Calculated properties

[rev-vdW-DF2] Ru(acac)(CO) adsorbed on the Ru(0001) surface, acac: acetylacetonate: Ru–C bond distance in the adsorbate = 2.02 Å